Simulation summary

- Sr2CaWO6 (I4/m), Sr on Ca's site: r2SCAN with HSE06 band edges (remark: The perfect crystal gains by a distortion that a defect or a carrier set off in another calculation, so it is probably unstable at 0 K, and these numbers are for the undistorted form) unpaired electrons (charge +2) 0.00, unpaired electrons (charge +1) 1, unpaired electrons (charge 0) 0.00
- CuAl0.9Sc0.1O2 (P63/mmc), random alloy: DFT-r2SCAN mean nearest neighbour distances (Al–O) 1.91 Å, mean nearest neighbour distances (Sc–O) 2.06 Å